DD-RSH-CAM run on zircon-type HfSiO4, Hf-site Er finished: distance from the Er atom to its nearest neighbour, O (charge +1) = 2.13 Å, displacement of the Er atom from the lattice site (charge +1) = 0.22 Å, distance from the Er atom to its nearest neighbour, O (charge 0) = 2.15 Å, displacement of the Er atom from the lattice site (charge 0) = 0.11 Å, distance from the Er atom to its nearest neighbour, O (charge -1) = 2.23 Å, displacement of the Er atom from the lattice site (charge -1) = 0.00 Å